DFT results

At the PET-MAD-S 1.6 (machine-learned potential) level, FrK3Br4 in Cmmm (on the lattice of FrK3Cl4) (remark: without LO-TO splitting) shows a top optical phonon of 168 cm⁻¹. At the HSE06 hybrid DFT level, FeB-type TiSi in Pnma (+1.12% shear strain between [100] and [010]) (remark: without LO-TO splitting) shows a top optical phonon of 474 cm⁻¹.